Simulation summary

Br5ClCsIrRb (Imm2, No. 44) by LDA (remark: doubtful: it includes the strain energy of another functional's geometry) → excess enthalpy over a mechanical mixture of I4mm Cs2IrClBr5 and I4mm Rb2IrClBr5 2.358 meV per atom